r²SCAN on HSE06 geometries predicts that an indium substitutional on hafnium in ferroelectric orthorhombic hafnium oxide (charge +1, spin 1, about C1 symmetry, nucleus: O with 2 Hf at 2.03 to 2.14 Å, 1 O at 2.34 Å and 1 In at 2.44 Å, 2.97 Å from the atom with the most spin) (remark: a lower, rearranged state exists; the electron may be partly the host's own) has a quadrupole coupling eQVzz/h of ¹⁷O of -8.29 MHz and a net spin on the atom (in its Voronoi cell) of 0.484 electrons.